Computed values

Compound & Symmetry & Case & Functional & Remark & Result \\
\hline
gas-phase reaction MoO2F2 → MoOF2 + O & - & - & PBE0-D3(BJ) & - & Mo-O internuclear distance to the outgoing ligand in the undissociated reactant 1.660 Å; overall Wiberg-Mayer bond order between the leaving ligand and the rest of the complex 1.88; relaxed bond force constant k_relaxed for the bond that dissociates 900 N/m; Bader fragment charge of the leaving ligand before dissociation -0.78 e; electronic bond dissociation energy without fragment relaxation 669 kJ mol⁻¹ \\
amorphous InGaZnO4 of low density (5.53 g/cm³) & - & In atom (bonded to 6 O; 3.83 Å from the defect) at an O vacancy (charge 0; the missing O was bonded to 2 In and 2 Zn; nearest metals In at 1.6 Å, In at 1.9 Å, Zn at 2.4 Å, Zn at 3.1 Å and Ga at 3.6 Å) & LAK on r2SCAN geometries & such values missed their lab check, which had only other elements; a learned potential made the glass; the sign means little, as η is near 1 & C_Q (e²qQ/h) of ¹¹⁵In 114 MHz \\
α-quartz SiO2(0001) with 9.7 geminal silanols per nm² & - & recoil ejection of Si(OH)2 from the surface, center-of-mass impulse on Si(OH)2 along the outward normal, with its Si atom 1.00 Å below the highest atom and 2 Si-O bonds to the substrate, cell area 1.44 nm², T = 0 K & r2SCAN & not checked against measurements & frozen-geometry removal energy E_rem of neutral Si(OH)2 11.96 eV \\
gaseous CoF & - & name: cobalt monofluoride & binary-encounter-Bethe (BEB) theory on Hartree-Fock orbitals with an ωB97M-V threshold & not checked against measurements; Hartree-Fock's electronic state may differ from DFT's; a ground state's spin is unsure; spin-contaminated & total electron-impact ionization cross section at 70 eV 4.07 Å²; total electron-impact ionization cross section at 100 eV 4.18 Å²; total electron-impact ionization cross section at 200 eV 3.79 Å²; total electron-impact ionization cross section at 500 eV 2.59 Å²; total electron-impact ionization cross section at 1000 eV 1.69 Å² \\
Ru(0001)-(1×1)-H with H in all fcc hollows & - & surface Ru atom (bonded to 2 H and 9 Ru, and to C of the adsorbate; 0.1 Å above the adsorbate-free surface's top heavy atom; one of 2 alike) beside reacted CF (turned into CHF (with H from the slab, on Ru)), coverage 0.99 × 10¹⁴ cm⁻² & r2SCAN on r2SCAN+rVV10 geometries & other products may be lower & ground-state QTAIM charge of Ru 0.23 e; atoms-in-molecules (AIM) charge on Ru with the core vacancy present and its charge counted -0.11 e \\
the gas-phase dissociation Zn(SMe)2 → Zn(SMe) + SMe & - & - & PBE0-D3(BJ)//ωB97X-D3(BJ) & not checked against measurements & dissociation energy at 0 K 3.20 eV \\
loss of H⁺ from [Au(NH3)(H2O)]⁺ to give [Au(NH3)(OH)] in water & - & - & r2SCAN-D4/SMD//B3LYP-D4 with 12 explicit outer waters & the same calculation in ωB97M-V/SMD missed its lab check; the method's mean absolute error on like measurements is 2.6 log units; a structure keeps a stray imaginary mode & ionisation constant pKa at 25 °C 0.9 \\
amorphous multicomponent oxide with In, Ga and Zn cations in a mole ratio of 10:1:1 & - & O atom (bonded to 3 In and 1 Zn; 3.07 Å from the defect) at an O vacancy (charge +2; the missing O was bonded to 3 In and 1 Zn; nearest metals Zn at 2.3 Å, In at 2.3 Å, In at 2.4 Å, In at 2.7 Å and Zn at 3.1 Å) & r2SCAN & not checked against measurements; a learned potential made the glass; without the cell's charged background, about 0.2 eV higher per unit of positive charge; with the core hole its sign may differ & initial-state contribution to the O 1s binding energy shift from the average over O atoms in the defect-free film 0.68 eV; initial-state oxygen 1s core-electron binding energy minus that of the same atom without the defect 0.37 eV \\
pair of neutral Si atoms in vacuum & - & collision: head-on, energy: CM frame, electronic state: lowest found & scalar-relativistic PBE0 & not checked against measurements & minimum interatomic separation R_min in a collision at 1 eV 1.634 Å; minimum interatomic separation R_min in a collision at 3 eV 1.552 Å; minimum interatomic separation R_min in a collision at 10 eV 1.379 Å; minimum interatomic separation R_min in a collision at 30 eV 1.138 Å; minimum interatomic separation R_min in a collision at 100 eV 0.834 Å; minimum interatomic separation R_min in a collision at 300 eV 0.606 Å \\
the aqueous cleavage of the Si-C bond of Si(OH)3-CH2Cl (a cluster model of a low-k film, as made or after a plasma) by HF2⁻ & - & 3 further explicit waters, etchant at 1 mol/L, associative path & PBE0-D3(BJ)/SMD//B3LYP-D4 & this method missed its lab check & ΔG of the reactant complex vs. separated reactants (25 °C) 4.0 kJ mol⁻¹; free energy of TS1 (Si–F formation with H transfer) relative to the isolated reactants at 25 °C 54.5 kJ mol⁻¹; ΔG(INT) vs. separated reactants (adduct, 25 °C) 37.5 kJ mol⁻¹; TS2 free energy relative to the reactants at infinite separation (Si-C breaking, transfer of 3 H, T = 25 °C) 129.2 kJ mol⁻¹; free energy of the product complex with respect to the isolated reactants at 25 °C -89.7 kJ mol⁻¹ \\
clean Cu(111) surface & - & Cl atom (bonded to Mo, and to Cu of the surface) of intact adsorbed MoO2Cl2, coverage 1.14 × 10¹⁴ cm⁻² & r2SCAN on r2SCAN+rVV10 geometries & partly dissociated, with a bond stretched by over 18%; at best metastable, as a reacted form is lower & ground-state QTAIM charge of Cl -0.54 e; atoms-in-molecules (AIM) charge on Cl with the core vacancy present and its charge counted -0.01 e; gain in QTAIM electron population of the adsorbate due to the core hole (exaggerates the charge transfer) 0.70 \\
gaseous ZnC5H13NO in the saturated vapor over solid Zn4(dmae)4(Me)4 & - & molecular solid crystallizing in P42/n, primitive cell containing 2 formula units & rev-vdW-DF2 & this method missed its lab check on differences between like compounds; melting and decomposition are ignored; this method overstates metal-organics' vapor pressures, on average over tenfold; this functional's sublimation energies depend on the pseudopotentials & molar fraction at a saturation vapour pressure of 1 Torr 0.99 \\
O vacancy near the interface of a-Al2O3 on In2O3(001) in the bixbyite (Ia-3) structure & - & 0.1 Å into the bixbyite In2O3 from interface 2, total charge 0, reaction: the O vacancy + H2 → 2 H on its cations & r2SCAN+rVV10 & one path at one site in one model; may include a change elsewhere in the stack; not checked against measurements & energy of reaction (final minus initial state) -0.74 eV \\
amorphous multicomponent oxide with In, Ga and Zn cations in a mole ratio of 2:3:1 & - & O vacancy holding one H (charge 0; as H on metal; the missing O was bonded to 2 In and 2 Ga; nearest metals In at 1.7 Å, Zn at 1.8 Å, Ga at 2.2 Å, Ga at 3.2 Å and Ga at 3.6 Å) & HSE06 & not checked against measurements; a learned potential made the glass; it may ionize in a larger cell & relative energy referenced to the average of the two adjacent charge states (if positive, not stable at any Fermi level) 1.11 eV \\
gaseous TiCpBr & - & name: bromo(cyclopentadienyl)titanium & ωB97M-V//ωB97X-D3(BJ) & a ground state's spin is unsure & energy change on structural relaxation of the anion after vertical electron attachment -0.05 eV \\
H2O2/Rh(111) & - & - & rev-vdW-DF2 & some starts fell apart, so it may be short-lived & ΔZPVE on adsorption 0.01 eV; net Bader charge of the adsorbate -0.02 e; ΔΦ upon adsorption (1 adsorbate per 1.01 nm²) 0.01 eV; largest harmonic frequency of the adsorbed species 3473 1/cm \\
reactant complex of the gas-phase abstraction Mo(PhEt)2 + OH → Mo(cyclo[C(CHCH3)CHCHCHCHCH])(PhEt) + H2O & - & doublet; PhEt: ethylbenzene & PW6B95-D3(BJ)//ωB97X-D3(BJ) & not checked against measurements & relative enthalpy ΔH at 298 K (isolated reactants taken as zero) -93.6 kJ mol⁻¹ \\
the reaction Ti(N(CH3)2)* + H* → Ti* + HN(CH3)2* on Si/Ti-terminated C54-TiSi2(131) (axes a < b < c) & - & - & r2SCAN+rVV10//rev-vdW-DF2 & this method puts whole depositions too far uphill & surface reaction energy ΔE, each adsorbate in its own cell 0.37 eV \\
TaSi2 & No. 180 & Si-rich by 0.2 at.% & RPBE + transition-state theory with r2SCAN vibrations & the same calculation in r2SCAN missed its lab check on diffusion in compounds; a lower path may exist & activation energy for net-transport (non-tracer) diffusion of whole formula units in the basal plane at 300 °C 4.89 eV; base-10 logarithm of the in-plane (basal) formula-unit diffusion coefficient for net, non-tracer transport, in cm²/s, at 100 °C -66.7; base-10 logarithm of the in-plane (basal) formula-unit diffusion coefficient for net, non-tracer transport, in cm²/s, at 300 °C -44.1; base-10 logarithm of the in-plane (basal) formula-unit diffusion coefficient for net, non-tracer transport, in cm²/s, at 400 °C -37.7 \\
polar orthorhombic (Pca21) ZrO2 with Sc on 6.25% of the cation sites and F on 3.12% of the anion sites & - & stress-free, one quasi-random Zr30Sc2O62F2 cell & r2SCAN+rVV10 & - & εr^S (static, mean) 24.2; static dielectric constant along the long a axis at fixed strain 20.8; static dielectric constant along b at fixed strain 25.6; static dielectric constant along the polar c axis at fixed strain 26.1 \\
dissociative ionization of gas-phase MoF2Cl4 by electron impact to give MoFCl4⁺ + F + 2e⁻ & - & - & B2GP-PLYP-D3(BJ)//ωB97X-D3(BJ) & not checked against measurements & 0 K thermochemical limit for the reaction 12.08 eV \\
reaction Ni(PF3)* → Ni* + PF3* on Ni-terminated δ-Ni2Si(100) (axes b < a < c) & - & - & optB88-vdW//rev-vdW-DF2 & the same calculation in rev-vdW-DF2 missed its lab check & forward activation barrier from the adsorbed reactant 0.73 eV \\
dissociation of an isolated PbOF molecule into PbO and F⁻ upon capture of a free electron & - & - & CCSD(T)//ωB97X-D3(BJ) & not checked against measurements & 0 K thermochemical limit for the reaction -0.76 eV \\
monolayer SnS in the SnS-type structure & - & ε_zigzag = +2%, armchair axis fixed, relaxed from a polar configuration & PBEsol with spin-orbit coupling & not checked against measurements; another form is lower than the polar one & valence band edge Ev relative to the upper vacuum level (at fractional position 0.80 along the line from Γ to Y) -4.547 eV; conduction band minimum relative to the vacuum above (at 0.80 of the way from Γ to X) -3.385 eV \\